Computed values

Crystal & Space group & Method & Remark & E_form [eV/atom] \\
\hline
FeScO3 & Pnma, No. 62 & DFT-PBEsol & doubtful & -2.44 \\
Sc2PBi & R-3m & PET-OMAD-S (machine-learned potential) & - & -1.14 \\